| formula | symmetry | system | experiment | functional | result |
|---|---|---|---|---|---|
| Cs₂TlYBr₆ | Fm3̄m, #225 | (331) face | - | r2SCAN+rVV10 | surface formation energy 0.2 J/m2 |
| CuMg3O4 | Pm-3m | - | - | r2SCAN | density 4.51 g/cm³; ΔE vs. competing phases 30 meV per atom; E_coh 4.95 eV per atom; density of states at the Fermi level 0.17 per eV per atom |
| (CH6N3)(C3H2O5N5)·H2O | P-1 | - | - | r2SCAN+rVV10 | total magnetic moment per atom 0.0 Bohr magnetons per atom |
| Sr₂AlSbO₆ | Fm3̄m, #225 | - | - | diffusion Monte Carlo on cohesion (with LDA's fixed nodes) | diffusion Monte Carlo cohesive energy 5.476 eV per atom |
| Mn3Co4Al | I4/mmm | - | - | r2SCAN | density 7.79 g/cm³; ΔE vs. competing phases 45 meV per atom; E_coh 4.25 eV per atom; density of states at the Fermi level 0.52 per eV per atom |
| La7Mo7O30 | R-3 | - | - | r2SCAN+U | ΔE_f -2.8 eV per atom |
| Cs₃SbH₂ | P1̄, #2 | - | - | HSE06 | computed smallest direct band-gap energy E_g,dir 2.13 eV |
| Bi2Te3-type indium sesquitelluride | - | - | - | G₀W₀@HSE06 with spin-orbit coupling | E_inv (G0W0, negative for inverted bands) -0.26 eV; G0W0 class margin 0.26 eV |
| Rb₂CrSe₃ | C2/c, #15 | - | - | r2SCAN | ΔE_f -1.1 eV per atom |
| Fe₅Co | Cmmm, #65 | (120) face | - | r2SCAN | surface formation energy 2.7 J/m2 |
| Li₅ScCl₈ | Cmmm, #65 | - | - | the RPA on the volume (on r2SCAN's orbitals) | V_RPA 19.13 Å³ per atom |
| Sc₃PtGe₃ | C2/m, #12 | (001) face | - | r2SCAN | surface formation energy 1.3 J/m2 |
| Rb2NaBiF6 | Fm-3m | - | - | HSE06 | computed band-gap energy 6.4 eV |
| Fe₅Ga₂Si | C2/m, #12 | double counting: fixed, bands: r2scan, kelvin: 600 | - | r2SCAN+DMFT at 600 K with a fixed double counting | magnetic-ion share of the DMFT DOS at the gap edge where that share is smaller (0 if gapless or if a wide band sets the gap) 0.00 %; site-averaged persistent magnetic moment μ_Fe in DMFT 1.43 μ_B |
| CaPtGe₂ | Immm, #71 | - | - | r2SCAN | mean atomic volume 20 Å³ per atom |
| TaAg₂ | P6/mmm, #191 | - | - | r2SCAN | total magnetic moment per atom 0.0 Bohr magnetons per atom |
| B2 MnZn | - | - | - | r2SCAN | total magnetic moment per atom 0.0 Bohr magnetons per atom |
| BaCaSi | Pnma | (001) surface | - | r2SCAN | surface formation energy 0.6 J/m2 |
| TiMn2B4 | Immm | - | - | r2SCAN | mean atomic volume 8 Å³ per atom |
| NaAg3O2 | Ibam | (100) surface | - | r2SCAN | surface formation energy 0.7 J/m2 |
| Sr(OH)Cl | P63mc | - | - | the RPA on formation and cohesion (on r2SCAN's orbitals) | E_coh (RPA) 4.22 eV per atom; ΔE_f^RPA -2.35 eV per atom |
| YHf₂N₃ | P3̄m1, #164 | compare: mixture | - | PBEsol against the same mixture relaxed again | ΔE vs. competing-phase mixture (PBEsol) 8 meV per atom |
| MnFeGe₂ | P2₁, #4 | (210) face | - | r2SCAN | surface formation energy 1.0 J/m2 |
| gallium monoarsenide | - | - | - | r2SCAN | energy of the rocksalt phase relative to this phase 419 meV per atom |
| ZrNi₄As₂ | P4₂/mnm, #136 | - | - | r2SCAN | density 8.58 g/cm³; ΔE vs. competing phases -14 meV per atom; E_coh 4.86 eV per atom; density of states at the Fermi level 0.74 per eV per atom |
| Ti4CN | P21/c | - | - | r2SCAN | total magnetic moment per atom 0.0 Bohr magnetons per atom |
| CdSiSb2 | I-42d | (211) surface | - | r2SCAN+rVV10 | surface formation energy 0.7 J/m2 |
| rhombohedral Y2Fe17 | R-3m | - | - | r2SCAN+DMFT at 600 K with a fixed double counting | magnetic-ion share of the DMFT DOS at the gap edge where that share is smaller (0 if gapless or if a wide band sets the gap) 0.00 %; site-averaged persistent magnetic moment μ_Fe in DMFT 1.29 μ_B |
| dicobalt arsenide | Amm2, #38 | - | Co2As (phase not stated): density = 8.28 g/cm³ | r2SCAN | density 8.81 g/cm³; ΔE vs. competing phases 136 meV per atom; E_coh 4.11 eV per atom; density of states at the Fermi level 0.60 per eV per atom |
| YMgCo2Ni2 | Imm2 | - | - | r2SCAN | bulk modulus K 122 GPa |
| VMn₂B₄ | Immm, #71 | - | - | PBEsol+DMFT at 600 K with a fixed double counting | magnetic-ion share of the DMFT DOS at the gap edge where that share is smaller (0 if gapless or if a wide band sets the gap) 0.00 % |
| BaGa2Te4 | P4/nbm | - | - | HSE06 | computed smallest direct band-gap energy E_g,dir 1.15 eV; bandgap calculated with spin–orbit coupling (SOC) 0.89 eV |